Computed values

Crystal, Symmetry, Theory, Remark, Energy of mixing from Zr3Rh2PdAlIn2 and Zr3Pt2PdAlIn2 in the Amm2 structure [meV/atom]
Zr3PtRhPdAlIn2, Pm, MACE-MPA-0 (machine-learned potential), doubtful: the cell and its end members may not have kept one structure, -2.493